First-principles data

Q: What does r2SCAN+rVV10 give for a surface Al atom (bonded to 7 Al, and to C of the adsorbate; 0.4 Å above the adsorbate-free surface's top heavy atom; one of 2 alike) beside intact adsorbed C2H4 on bare Al(111) (coverage 0.91 per nm²)?
A: The shortest Al–Al bond length is 2.79 Å, the longest Al-Al bond distance is 3.01 Å and the bond length between surface Al and adsorbate C is 2.04 Å.